Simulation summary

crystal  case  functional  nuclear quadrupole coupling constant CQ of ⁷³Ge [MHz]  Voronoi atomic spin population ρ [electrons]
wurtzite gallium nitride  Cd-Ge pair (Cd_Ga–Ge_Ga), charge +1, spin 1/2, about C1 symmetry, nucleus: Ge with 4 N at 1.83 to 1.89 Å, part of the defect, 3.92 Å from the atom with the most spin  DD-PBE0 on HSE06 geometries  14.3  -0.001